We ran HSEsol on ScPt2Ga (space group P63/mmc) and found that its lowest zone-center optical phonon frequency (negative if imaginary) is 61.29 1/cm.
When ordered In0.75Al0.25P (space group R3m) is calculated with r2SCAN, the lowest zone-center optical phonon frequency (negative if imaginary) is 47.30 1/cm.
When BeCd2SSe2 (space group P3m1) is calculated with r2SCAN, the lowest zone-center optical phonon frequency (negative if imaginary) is -238.2 1/cm.
When BeMgGe2As4 (space group I-42m) is calculated with r2SCAN, the lowest zone-center optical phonon frequency (negative if imaginary) is 86.84 1/cm.
We ran PBEsol on TlHF2 (space group R-3m) (+1% uniaxial strain along [0001], other dimensions held) and found that its lowest zone-center optical phonon frequency (negative if imaginary) is 71.44 1/cm, its mean high-frequency relative permittivity is 2.452, its long-wavelength index of refraction (isotropic average) is 1.566 and its birefringence Δn (n_e − n_o) is -0.031.
We ran LDA on Cs2SnCl4Br2 (space group C2/m) and found that its lowest zone-center optical phonon frequency (negative if imaginary) is 42.74 1/cm.
We ran PET-MAD-S 1.6 (machine-learned potential) on TaRu5Si4 (space group P4/mmm) (at 8 GPa) and found that its lowest zone-center optical phonon frequency (negative if imaginary) is 62.59 1/cm.
We ran PET-OMat-S (machine-learned potential) on LaSc2Mg3 (space group P4/mmm) (remark: doubtful: it relaxed to a cell whose proportions differ from the given one's by over 8%) and found that its lowest zone-center optical phonon frequency (negative if imaginary) is 81.70 1/cm.
We ran PBEsol on AlBN2 (space group R3m) (+3% biaxial strain in the (0001) plane) and found that its lowest zone-center optical phonon frequency (negative if imaginary) is 298.2 1/cm.
When NiSnF6 (space group R-3) is calculated with PBEsol, the lowest zone-center optical phonon frequency (negative if imaginary) is 123.3 1/cm.
When CsKPdC2 (space group P3m1) is calculated with vdW-DF-C09, the lowest zone-center optical phonon frequency (negative if imaginary) is 40.22 1/cm.
We ran PBEsol on chalcopyrite AgInSe2 (space group I-42d) (+1.5% biaxial strain in the (110) plane, other dimensions held) and found that its lowest zone-center optical phonon frequency (negative if imaginary) is 31.54 1/cm.
When Zn2Si (space group Fm-3m) is calculated with HSE06, the lowest zone-center optical phonon frequency (negative if imaginary) is 137.7 1/cm.
When Sr2Bi3 (space group Immm) is calculated with HSE06, the lowest zone-center optical phonon frequency (negative if imaginary) is 42.14 1/cm.
When 1T-PdSe2 (space group P-3m1) (+0.75% shear strain between [0001] and [1-100]) is calculated with HSE06, the lowest zone-center optical phonon frequency (negative if imaginary) is 146.3 1/cm.
When TlGa3Al2P6 (space group P3m1) is calculated with PBEsol, the lowest zone-center optical phonon frequency (negative if imaginary) is 34.44 1/cm.
We ran PBEsol on PdNiSi2 (space group Cm) and found that its lowest zone-center optical phonon frequency (negative if imaginary) is 131.2 1/cm.
When Ba2Mg2As2O (space group P63/mmc) is calculated with r2SCAN, the lowest zone-center optical phonon frequency (negative if imaginary) is 44.91 1/cm, the lattice thermal conductivity (κ_xx + κ_yy + κ_zz)/3 at 300 K is 3.788 W m-1 K-1, the κ_L perpendicular to c at 300 K is 4.126 W m-1 K-1, the c-axis κ_lat at 300 K is 3.111 W m-1 K-1 and the mean κ_lat of the monoisotopic crystal at T = 300 K is 3.826 W m-1 K-1.
We ran PBEsol on Ti2NbSn (space group P4/mmm) and found that its lowest zone-center optical phonon frequency (negative if imaginary) is 143.0 1/cm, its e-ph resistivity at 300 K (I ∥ ab) is 24.82 μΩ cm, its phonon-induced electrical resistivity in the c direction at 300 K is 34.91 μΩ cm, its e-ph coupling constant is 0.381 and its mean free path of electrons at 300 K is 4.737 nm.
When MgNb2Ni3 (space group P4/mmm) (-1.6% biaxial strain in the (001) plane) is calculated with PET-OMAD-S (machine-learned potential), the lowest zone-center optical phonon frequency (negative if imaginary) is 90.85 1/cm.
When Ba2Pt2Zn (space group R-3m) is calculated with r2SCAN, the lowest zone-center optical phonon frequency (negative if imaginary) is 47.69 1/cm.
When antiperovskite Fe3PdN is calculated with PBEsol, the lowest zone-center optical phonon frequency (negative if imaginary) is 156.2 1/cm.
We ran PET-OMat-S (machine-learned potential) on LiTaOsGe (space group F-43m) and found that its lowest zone-center optical phonon frequency (negative if imaginary) is 168.5 1/cm, its lattice thermal conductivity (κ_xx + κ_yy + κ_zz)/3 at 300 K is 20.90 W m-1 K-1 and its mean κ_lat of the monoisotopic crystal at T = 300 K is 22.09 W m-1 K-1.
We ran HISS on Fr5CuO2Te (space group P4/mmm) (-1% biaxial strain in the (110) plane) and found that its lowest zone-center optical phonon frequency (negative if imaginary) is 26.28 1/cm.
We ran PET-OMat-S (machine-learned potential) on Ta4RuCo (space group I422) and found that its lowest zone-center optical phonon frequency (negative if imaginary) is 77.57 1/cm.
When Li2BaSrSb2 (space group P-3m1) (on the lattice of Li2BaCaSb2) is calculated with HSE06, the lowest zone-center optical phonon frequency (negative if imaginary) is 75.09 1/cm.
When InSn (space group P4/mmm) (at 3 GPa) is calculated with PBEsol, the lowest zone-center optical phonon frequency (negative if imaginary) is 29.99 1/cm.
When Ga2TaAsO8 (space group Cmmm) is calculated with PBEsol, the lowest zone-center optical phonon frequency (negative if imaginary) is -76.30 1/cm.
When Be2Zn3SSe4 (space group R3m) (at 4 GPa) is calculated with PBEsol, the lowest zone-center optical phonon frequency (negative if imaginary) is 39.20 1/cm, the mean high-frequency relative permittivity is 6.586, the long-wavelength index of refraction (isotropic average) is 2.566 and the birefringence Δn (n_e − n_o) is 0.023.
We ran HSE06 on SrCoO6Br (space group P312) (on the lattice of SrCoO6I) and found that its lowest zone-center optical phonon frequency (negative if imaginary) is 111.2 1/cm.
We ran r2SCAN on ordered AlP0.2As0.2Sb0.6 (space group R3m) and found that its lowest zone-center optical phonon frequency (negative if imaginary) is 43.38 1/cm.
We ran r2SCAN on GePb2Te3 (space group P-3m1) (at 2 GPa) and found that its lowest zone-center optical phonon frequency (negative if imaginary) is -33.07 1/cm.